Simulation summary

Formula, Space group, Case, experimental value, Method, Remark, E_vac − E_CBM [eV]
Al1 O4 Ta1, P2/c, "(001)-oriented surface, t_film = 7.3 Å", -, HSE06@PBE, -, 3.01
Cd2 S5 Zn3, R3m, "(11-20)-oriented surface, t_film = 7.8 Å", -, DFT-PBEsol, -, 3.98
MoS2, -, sheet, -, DFT-r2SCAN, -, 4.39
LaYO3, P3m1, "(11-20) surface, 7.6 Å film", -, DFT-PBE, -, 1.35
Li2 Nb1 O6 Ta1, R-3, "(11-20)-oriented surface, t_film = 7.7 Å", -, r2SCAN+D3(BJ)-ATM, -, 4.00
Au2 O3, Fdd2, "(010)-oriented surface, t_film = 9.6 Å", -, DFT-PBE, -, 6.34
perovskite LaLuO3, -, "(001)-oriented surface, t_film = 11.6 Å", -, DFT-PBEsol, -, 1.90
Ti4N4Cl3Br, Fmm2, "sheet, 2 layers", -, DFT (LDA), doubtful, 6.41
2H beta-GaSe, -, "two-dimensional structure, number of layers: 4", GaSe (phase not stated): electron affinity 3.35 eV, PBE+D4, -, 4.04
Ge1 Sb2 Se4, R-3m, "(11-20)-oriented surface, t_film = 3.8 Å", -, DFT-PBEsol, -, 4.05
As1 In2 P1, P3m1, "(11-20)-oriented surface, t_film = 6.3 Å", -, PBE0@PBE, -, 3.69
Al4 As1 P2 Sb1, R3m, "(11-20)-oriented surface, t_film = 10.1 Å", -, DFT-PBE, -, 4.52
diamond cubic Si, -, "(001)-oriented surface, H-terminated 9.5 Å slab", -, HSE06@PBE, -, 3.51
geikielite (MgTiO3), R-3, "(11-20)-oriented surface, t_film = 5.1 Å", -, DFT-PBEsol, -, 3.53
Bi1 Sb1 Se1 Te2, -, "neutral selenium vacancy (VSe) in a sheet, 35-atom supercell", -, DFT-PBE, -, 4.09
In2 N3 Sc1, Cmc21, "(100)-oriented surface, t_film = 10.7 Å", -, DFT-PBE, -, 4.26
SiGe, Cm, "(010) surface, 4.0 Å film, hydrogen-capped", -, DFT-PBE, -, 3.01
Cu1 I1 In1 P1, R3m, "(11-20)-oriented surface, t_film = 18.6 Å", -, HSE06+D4, -, 3.68
Bi1 In1 Se3, R3m, "two-dimensional structure, 1-layer", -, PBE+D3(BJ), doubtful, 4.94
Ag1 Cs2 F6 Y1, Fm-3m, "(110)-oriented surface, t_film = 13.3 Å", -, rev-vdW-DF2, -, 3.47
Cd1 Ge1 Te4 Tl2, I-42m, "(100)-oriented surface, t_film = 4.2 Å", -, DFT-PBEsol, -, 4.59
AlYO3, P3m1, "(11-20) surface, 6.6 Å film", -, DFT-PBE, -, 1.34
Cl1 Cu1, -, "(110)-oriented film, ~9 Å thick, outermost Cl replaced by Br", -, MS2, -, 3.92
chalcopyrite AgInTe2, -, "(110)-oriented surface, t_film = 7.0 Å", -, DFT-r2SCAN, -, 4.13
Al3PAs2, P3m1, "(11-20) surface, 8.0 Å film", -, PBE0@PBE, -, 3.71
beta-TaNO, -, "(001)-oriented surface, t_film = 5.2 Å", -, PBE0@PBE, -, 3.71
AgReO4, I41/a, "(001) surface, 5.8 Å film", -, DFT-r2SCAN, -, 5.09
Cu2Te4BrCl, -, sheet, -, DFT-HSE06, -, 4.17
GaAlO3, R-3, "(0001) surface, 13.4 Å film", -, DFT-PBEsol, -, 3.00
Cd1 Hg2 Te3, Imm2, "(010)-oriented surface, t_film = 13.8 Å", -, AM05, -, 4.08
orthorhombic Bi2Se3, Pnma, "(100) surface, 5.8 Å film", -, DFT-PBE, -, 4.49
zinc blende GaN, -, "(110)-oriented surface, t_film = 6.4 Å", GaN (P63mc): electron affinity 4.1 eV, HSE06@PBE, -, 3.86